Cs2MgSnTe4 in I-42m
functional: WC
conduction-band effective mass: 0.41 m_e

B₂S₂O₉ in C2, No. 5
functional: LDA
conduction-band effective mass: 1.03 m_e

ScGa₂BN₄ in R3m, No. 160, in the unit cell of ScAl₂BN₄
functional: HSE06
conduction-band effective mass: 0.30 m_e

CsGeO6Cl in P312, +1.6% uniaxial strain along [11-20], other dimensions held
functional: optB88-vdW
conduction-band effective mass: 0.64 m_e